{"compound": "single copper adatom on Mo(110) whose surface layer is a quarter Ti", "method": "transition-state theory on PBEsol with r2SCAN+rVV10's prefactor", "remark": "not checked against measurements; the added element's arrangement is assumed", "hop frequency per pathway in the easiest direction at 25 °C [s⁻¹]": 110000, "hop frequency per pathway in the easiest direction at 100 °C [s⁻¹]": 3.1e+06, "hop frequency per pathway in the easiest direction at 250 °C [s⁻¹]": 1.4e+08, "hop frequency per pathway in the easiest direction at 400 °C [s⁻¹]": 1.2e+09}
{"compound": "aqueous-phase reaction of F⁻/NH4⁺ with the low-k OSG model cluster SiF3–CH3 that breaks the Si–C bond", "system": "explicit solvation by 3 extra waters, 1 molar etchant in preassociated form, associative channel", "method": "LC-ωPBE-D3(BJ)/SMD//B3LYP-D4", "remark": "this method missed its lab check; the change with temperature is unreliable", "per-bond log10 TST rate (rate in s⁻¹) for 1 M preassociated etchant at T = 80 °C": -7.4}
{"compound": "the reaction PtF6* + SiCl3* → PtF5* + SiCl3F* on Si-terminated PtSi(011) (axes b < a < c)", "method": "rev-vdW-DF2", "remark": "this method puts whole depositions too far uphill", "ΔE_r (each adsorbed species calculated separately) [eV]": -1.22}
{"compound": "the aqueous equilibrium [Bi(H2O)8]³⁺ + HPO4²⁻ ⇌ [Bi(H2PO4)(OH)(H2O)4]⁺ + 3 H2O", "system": "ligand, in any protonation state: phosphate", "method": "r2SCAN-D4/SMD//B3LYP-D4 with no outer waters", "remark": "the same calculation in ωB97M-V/SMD missed its lab check; the method's mean absolute error on like measurements is 8.8 log units", "log10 of the complex formation constant at 25 °C": 22.2}
{"compound": "pseudomorphic Os/Rh(100)", "system": "2 ML thick", "method": "r2SCAN+rVV10", "Φ [eV]": 5.24, "d_min(first layer–Rh_sub) [Å]": 2.71, "net atomic charge from Bader analysis, per first-layer atom [e]": 0.14, "abs(m_s) per atom in the topmost layer, Hirshfeld partitioning [μ_B]": 0.00, "top-layer ε_d relative to E_F [eV]": -1.65}
{"compound": "Ge(001)-(2×1) with no spectator adsorbates around the reaction site", "system": "reaction SiH2* → SiH* + H* (decomposition of an adsorbed fragment; the group's H moves to a surface Ge atom that is bonded to its site) bridging neighbouring atoms of two dimers in one row (Ge and Sn), 2.56 nm² simulation cell", "method": "r2SCAN+rVV10", "remark": "this method missed its lab check on barriers; the surface rearranged as it relaxed", "activation barrier from the start of the path [eV]": 0.97}
{"compound": "bixbyite In2O3", "space_group": "Ia-3", "system": "Zn on In's site, charge +1, spin 1, on the In site with 6 O at a mean 2.19 Å, about C2 symmetry, nucleus: In with 6 O at 2.14 to 2.21 Å, 2.16 Å from the atom with the most spin, mean of 2 alike", "method": "HSE", "remark": "a lower, rearranged state exists; the isotropic part lacks core polarization", "smallest-magnitude principal value of the ¹¹⁵In hyperfine tensor [MHz]": -65.1, "indium-115 hyperfine tensor eigenvalue with the second-largest absolute value [MHz]": -66.2, "A(¹¹⁵In) principal value (largest in magnitude) [MHz]": -71.0}
{"compound": "*CH3CHCH → *CH2CHCH + *H on the Ni/Si-terminated NiSi(111) facet", "method": "rev-vdW-DF2", "remark": "this method missed its lab check", "E_TS − E_IS, with the adsorbed reactant as initial state [eV]": 1.48}